hexagonal KBrI2 (P6_3/mmc); DFT (PBEsol); mean electronic relative permittivity 3.709; long-wavelength refractive index (mean over directions) 1.926
Mg2Sn2Se3Te (Cm), on the lattice of Mg2Pb2Se3Te; r2SCAN meta-GGA (remark: doubtful); mean electronic relative permittivity 13.09; long-wavelength refractive index (mean over directions) 3.618
triclinic LiAgZnSiSe3Te (P1); DFT (PBEsol) (remark: doubtful); mean electronic relative permittivity 7.631; long-wavelength refractive index (mean over directions) 2.763
coesite (silicon(IV) oxide), (010)-plane biaxial strain: +1%, cell clamped out of plane; r2SCAN+D4; mean electronic relative permittivity 2.524; long-wavelength refractive index (mean over directions) 1.589 [experiment: unstrained SiO2 (amorphous): electronic permittivity 2.25; unstrained SiO2 (moganite, C2/c): refractive index 1.52 (at 589 nm, mean index)]
orthorhombic KRbAg2O4 (Amm2); DFT (PBEsol); mean electronic relative permittivity 3.944; long-wavelength refractive index (mean over directions) 1.986
orthorhombic Cd5MgS4Te2 (Pmm2); r2SCAN meta-GGA (remark: doubtful); mean electronic relative permittivity 5.855; long-wavelength refractive index (mean over directions) 2.420
NaAlSeS (C2); DFT (PBEsol); mean electronic relative permittivity 4.704; long-wavelength refractive index (mean over directions) 2.169
BaPtO3 (C2/m); r2SCAN+D3(BJ); mean electronic relative permittivity 4.755; long-wavelength refractive index (mean over directions) 2.181
trigonal Ba3HfSn2O9 (P-3m1); DFT (PBEsol); mean electronic relative permittivity 4.617; long-wavelength refractive index (mean over directions) 2.149; birefringence (extraordinary less ordinary index) -0.002
tetragonal MgCu2HfTe4 (I-42m); r2SCAN meta-GGA (remark: doubtful); mean electronic relative permittivity 8.649; long-wavelength refractive index (mean over directions) 2.941
trigonal CaAl2Ge2O8 (P-3); DFT (PBEsol); mean electronic relative permittivity 2.896; long-wavelength refractive index (mean over directions) 1.702; birefringence (extraordinary less ordinary index) 0.000 [experiment: CaAl2Ge2O8 (phase not stated): refractive index 1.641 (at 589 nm, least principal value)]
Rb2NbSeBr3Cl2 (Fmm2); r2SCAN meta-GGA; mean electronic relative permittivity 3.626; long-wavelength refractive index (mean over directions) 1.904
rhombohedral SrPb3S4 (R-3m), uniaxial strain ε = -1% along [1-100]; r2SCAN meta-GGA (remark: doubtful); mean electronic relative permittivity 9.139; long-wavelength refractive index (mean over directions) 3.023
KTiF5 (Immm); r2SCAN+D3(BJ)-ATM; mean electronic relative permittivity 2.034; long-wavelength refractive index (mean over directions) 1.426
monoclinic K3BAs2 (C2/c); r2SCAN+D3(BJ)-ATM; mean electronic relative permittivity 4.335; long-wavelength refractive index (mean over directions) 2.082
tetragonal Al5AsSb4 (I-4m2); DFT (PBEsol) (remark: doubtful); mean electronic relative permittivity 11.86; long-wavelength refractive index (mean over directions) 3.444
tetragonal CuAl3P2Se2 (P-4m2), (001) in-plane biaxial strain of +1%; AM05 (remark: doubtful); mean electronic relative permittivity 8.138; long-wavelength refractive index (mean over directions) 2.853
rhombohedral Ga3AlO6 (R-3); DFT (PBEsol); mean electronic relative permittivity 4.092; long-wavelength refractive index (mean over directions) 2.023; birefringence (extraordinary less ordinary index) -0.033
monoclinic Mg4ZnCdO6 (C2/m); DFT (PBEsol); mean electronic relative permittivity 3.999; long-wavelength refractive index (mean over directions) 2.000
orthorhombic BaZnO2 (barium zinc oxide) (Cmcm); r2SCAN+D4; mean electronic relative permittivity 4.126; long-wavelength refractive index (mean over directions) 2.031
cubic Sr4Se3S (Pm-3m); DFT (PBEsol); mean electronic relative permittivity 5.276; mean lattice thermal conductivity at 300 K 8.223 W/(m K); mean lattice thermal conductivity at 300 K with a single isotope of each element 8.392 W/(m K); long-wavelength refractive index (mean over directions) 2.297; birefringence (extraordinary less ordinary index) 0.000
monoclinic Sr2GaBiO6 (C2/m), constrained to the Sr2AuBiO6 lattice; r2SCAN meta-GGA (remark: doubtful); mean electronic relative permittivity 4.492; long-wavelength refractive index (mean over directions) 2.119
Sr2Se3S3 (P1); r2SCAN+D3(BJ)-ATM (remark: doubtful); mean electronic relative permittivity 5.905; long-wavelength refractive index (mean over directions) 2.430
monoclinic Sr2CaB2O6 (C2/m); r2SCAN+D4; mean electronic relative permittivity 3.045; long-wavelength refractive index (mean over directions) 1.745
tetragonal BaInAlTe4 (P4/nbm); r2SCAN+D4; mean electronic relative permittivity 6.760; long-wavelength refractive index (mean over directions) 2.600
rhombohedral ScPO3 (R3m); DFT (PBEsol); mean electronic relative permittivity 3.830; long-wavelength refractive index (mean over directions) 1.957; birefringence (extraordinary less ordinary index) -0.144
Cs2NaInBr6 (Fm-3m); PBEsol+D3(BJ); mean electronic relative permittivity 3.378; long-wavelength refractive index (mean over directions) 1.838; birefringence (extraordinary less ordinary index) 0.000
Mg2SiGeP3Bi (P1); r2SCAN meta-GGA (remark: doubtful); mean electronic relative permittivity 10.20; long-wavelength refractive index (mean over directions) 3.194
trigonal RbScGeCl6 (P312); r2SCAN+D3(BJ); mean electronic relative permittivity 3.111; long-wavelength refractive index (mean over directions) 1.764; birefringence (extraordinary less ordinary index) -0.223
monoclinic Ga4SeS3Te2 (Cm); DFT (PBEsol); mean electronic relative permittivity 6.988; long-wavelength refractive index (mean over directions) 2.643
triclinic SiGe5O12 (P1); r2SCAN+D3(BJ)-ATM; mean electronic relative permittivity 2.855; long-wavelength refractive index (mean over directions) 1.690
orthorhombic KNa2SbS2Se2 (Fmm2); DFT (PBEsol); mean electronic relative permittivity 5.062; long-wavelength refractive index (mean over directions) 2.250